Q: What does DFT-PBEsol give for orthorhombic LaCuO3 in Ama2?
A: The bulk elastic modulus is 125 GPa.

Q: What does DFT-HSE06 give for neutral Si on the Ge site (SiGe) in tetragonal ordered Ge0.5Si0.5O2 in I4_1md (supercell size: 48 atoms, reference: pure elements) (remark: doubtful: it includes the strain energy of another functional's geometry)?
A: The defect formation energy is -3.11 eV.